Computed values

We ran GGA-PBEsol on BaSr3Pt2I2 (Pm) and found that its polycrystalline P-wave velocity is 2.812 km/s, its S-wave velocity of the polycrystalline material is 1.521 km/s and its Debye temperature derived from elastic moduli is 158.8 K. We ran SevenNet-0 (machine-learned potential) on Ru4Cu3NiP4 (P-43m) and found that its polycrystalline P-wave velocity is 5.481 km/s, its S-wave velocity of the polycrystalline material is 2.082 km/s and its Debye temperature derived from elastic moduli is 294.2 K. We ran GGA-PBEsol on ReFeCo (P3m1) and found that its polycrystalline P-wave velocity is 5.431 km/s, its S-wave velocity of the polycrystalline material is 2.878 km/s and its Debye temperature derived from elastic moduli is 417.0 K. When MgCdZn4Se2Te4 (C222) is calculated with HSE12, the polycrystalline P-wave velocity is 3.853 km/s, the S-wave velocity of the polycrystalline material is 2.008 km/s and the Debye temperature derived from elastic moduli is 218.9 K. We ran GGA-PBEsol on Na2AlGaS3Te (P1) and found that its polycrystalline P-wave velocity is 3.953 km/s, its S-wave velocity of the polycrystalline material is 1.996 km/s and its Debye temperature derived from elastic moduli is 228.9 K. When TiPdCuAu (I-4m2) is calculated with GGA-PBEsol, the polycrystalline P-wave velocity is 4.603 km/s, the S-wave velocity of the polycrystalline material is 2.099 km/s and the Debye temperature derived from elastic moduli is 288.9 K. When YCu3Ga2 (Cmmm) is calculated with GGA-PBEsol, the polycrystalline P-wave velocity is 5.103 km/s, the S-wave velocity of the polycrystalline material is 2.818 km/s and the Debye temperature derived from elastic moduli is 377.5 K. When Zr6Zn4InSn (I4/mmm) is calculated with GGA-PBEsol, the polycrystalline P-wave velocity is 4.794 km/s, the S-wave velocity of the polycrystalline material is 2.540 km/s and the Debye temperature derived from elastic moduli is 317.1 K. We ran GGA-PBEsol on MgZnGeSe2S2 (C2) and found that its polycrystalline P-wave velocity is 4.109 km/s, its S-wave velocity of the polycrystalline material is 2.313 km/s and its Debye temperature derived from elastic moduli is 270.4 K. We ran MACE-MPA-0 (machine-learned potential) on Ca4Sc6O13 (I-43m) and found that its polycrystalline P-wave velocity is 5.980 km/s, its S-wave velocity of the polycrystalline material is 2.603 km/s and its Debye temperature derived from elastic moduli is 331.2 K. When SrLuCo4Ge4 (Cmmm) is calculated with HSE, the polycrystalline P-wave velocity is 5.311 km/s, the S-wave velocity of the polycrystalline material is 3.183 km/s and the Debye temperature derived from elastic moduli is 416.9 K. When LaInSiGe (P3m1) is calculated with GGA-PBEsol, the polycrystalline P-wave velocity is 4.176 km/s, the S-wave velocity of the polycrystalline material is 2.200 km/s and the Debye temperature derived from elastic moduli is 255.3 K. When Ti3TaNb2Mn3Ru3 (Cmm2) is calculated with GGA-PBEsol, the polycrystalline P-wave velocity is 6.231 km/s, the S-wave velocity of the polycrystalline material is 3.277 km/s and the Debye temperature derived from elastic moduli is 452.2 K. When MgYPd4 (F-43m) is calculated with PET-OMat-S (machine-learned potential), the polycrystalline P-wave velocity is 4.747 km/s, the S-wave velocity of the polycrystalline material is 2.467 km/s and the Debye temperature derived from elastic moduli is 313.3 K. We ran GGA-PBEsol on Sr2Pd3 (Immm) and found that its polycrystalline P-wave velocity is 3.837 km/s, its S-wave velocity of the polycrystalline material is 1.935 km/s and its Debye temperature derived from elastic moduli is 228.4 K. When Fe4AlGa3Ge4 (I4mm) is calculated with GGA-PBEsol, the polycrystalline P-wave velocity is 5.893 km/s, the S-wave velocity of the polycrystalline material is 3.385 km/s and the Debye temperature derived from elastic moduli is 464.4 K.